Calculated properties

With LAK on r2SCAN geometries, we obtain for an O atom (bonded to 1 In, 1 Ga and 2 Zn; to 1 In, 1 Ga and 1 Zn without the defect; 2.24 Å from the defect) at an O vacancy holding one H (charge +1; as H on metal; the missing O was bonded to 1 Ga and 2 Zn; nearest metals Ga at 1.7 Å, Zn at 1.8 Å, Zn at 2.4 Å, Zn at 3.3 Å and Zn at 3.4 Å) in low-density a-InGaZnO4 model with ρ = 5.53 g·cm⁻³ (remark: such values missed their lab check; a learned potential made the glass) a quadrupole coupling C_Q of ¹⁷O of -2.22 MHz.